Calculated properties

Task: estimate the r²SCAN+rVV10 with HSE06 band edges result for the orthorhombic Co2Si(001)/rhombohedral B6As(10-11) contact (remark: this method failed a lab check: a barrier's change between two metals on one substrate).
Answer: electron barrier height 1.58 eV and hole barrier height 1.81 eV

Task: estimate the r²SCAN+rVV10 with HSE06 band edges result for the cubic ScS(100)/tetragonal AlGaAs2(001) [zincblende (100)] contact (remark: this method failed a lab check: a barrier's change between two metals on one substrate).
Answer: electron barrier height 0.715 eV and hole barrier height 1.04 eV

Q: What does r²SCAN+rVV10 with HSE06 band edges give for the tetragonal TiAl(101)/orthorhombic AlTaO4(010) contact (remark: this method failed a lab check: a barrier's change between two metals on one substrate)?
A: The electron barrier height is 0.359 eV and the hole barrier height is 4.62 eV.

Task: estimate the r²SCAN+rVV10 with HSE06 band edges result for the cubic Pd3Sn(100)/tetragonal BaTe3(001) contact (remark: this method failed a lab check: a barrier's change between two metals on one substrate).
Answer: electron barrier height 0.249 eV and hole barrier height 1.13 eV

Task: estimate the r²SCAN with HSE06 band edges result for the Ni2Ge–InGaAs2(001) interface (remark: this method failed a lab check: a barrier's change between two contacts on one III–V crystal; this method failed a lab check: a barrier's change between two nitrides or other such compounds on Si or Ge).
Answer: electron barrier height 0.144 eV and hole barrier height 0.375 eV

Q: What does r²SCAN+rVV10 with HSE06 band edges give for Pnma Pt2Ge3(100) on I4/mmm Pr2O2Te(101) (remark: this method failed a lab check: a barrier's change between two metals on one substrate; 4f levels left out)?
A: The electron barrier height is 1.23 eV and the hole barrier height is 1.02 eV.

Q: What does r²SCAN with HSE06 band edges give for the K–CdS(0001) interface (remark: this method failed a lab check: a barrier's change between two contacts on one III–V crystal; this method failed a lab check: a barrier's change between two nitrides or other such compounds on Si or Ge)?
A: The electron barrier height is -0.133 eV and the hole barrier height is 2.30 eV.

Task: estimate the r²SCAN+rVV10 with HSE06 band edges result for the MAX-phase Ti2GaN(0001)/rhombohedral CaPdF6(01-12) contact (remark: this method failed a lab check: a barrier's change between two metals on one substrate).
Answer: electron barrier height 1.25 eV and hole barrier height 3.18 eV

Q: What does r²SCAN+rVV10 with HSE06 band edges give for the orthorhombic Mo2C(010)/monoclinic Ta2O5(110) contact (remark: this method failed a lab check: a barrier's change between two metals on one substrate)?
A: The electron barrier height is 0.839 eV and the hole barrier height is 3.85 eV.

Task: estimate the r²SCAN+rVV10 with HSE06 band edges result for Fm-3m Cu(110) on I-42d CuInSe2(110) (remark: this method failed a lab check: a barrier's change between two metals on one substrate).
Answer: electron barrier height -0.0740 eV and hole barrier height 0.816 eV

Q: What does r²SCAN with HSE06 band edges give for the Hf5Si3–Si(001) interface?
A: The electron barrier height is 0.266 eV and the hole barrier height is 0.853 eV.

Task: estimate the r²SCAN+rVV10 with HSE06 band edges result for the V(110)/rock salt-type MgO(001) interface.
Answer: electron barrier height 2.43 eV